DFT results

Crystal; Space group; Case; Functional; Remark; Total magnetic moment per atom [Bohr magnetons per atom]
CoPt2Ni8; C2/m; -0.5% biaxial strain in the (010) plane; DFT (PBEsol); -; 0.7
TiVCr2N4; Pmmm; at 4 GPa; DFT (PBEsol); doubtful; 0.5
MnFe4Co2Ni; I4/mmm; -; DFT (PBEsol); -; 2.1
NiCo5Ge3; P6_3/mcm; at 6 GPa; DFT-LDA; -; 0.1